{"formula": "matlockite-type BaIF", "sg": "P4/nmm, No. 129", "case": "T = 300 K", "xc": "r2SCAN+rVV10", "lattice thermal conductivity (a) [W/(m K)]": 2.6, "lattice thermal conductivity (b) [W/(m K)]": 2.6, "lattice thermal conductivity (c) [W/(m K)]": 1.4}
{"formula": "Ba5In4Te4S7", "sg": "Imm2, No. 44", "case": "T = 600 K", "xc": "r2SCAN+rVV10", "lattice thermal conductivity (a) [W/(m K)]": 1.1, "lattice thermal conductivity (b) [W/(m K)]": 0.46, "lattice thermal conductivity (c) [W/(m K)]": 0.53}
{"formula": "W3MoTe6Se2", "sg": "P-6m2, No. 187", "case": "T = 600 K", "xc": "r2SCAN+rVV10", "lattice thermal conductivity (a) [W/(m K)]": 16, "lattice thermal conductivity (b) [W/(m K)]": 16, "lattice thermal conductivity (c) [W/(m K)]": 0.59}
{"formula": "Ga2Te2S", "sg": "Cc, No. 9", "case": "T = 600 K", "xc": "r2SCAN+rVV10", "lattice thermal conductivity [W/(m K)]": 0.97, "isotopically pure lattice thermal conductivity [W/(m K)]": 0.97, "lattice thermal conductivity in 100 nm grains [W/(m K)]": 0.73, "lattice thermal diffusivity [mm²/s]": 0.68, "isochoric heat capacity [MJ/(m³ K)]": 1.42, "heat capacity weighted anharmonic linewidth percent of frequency": 4.3}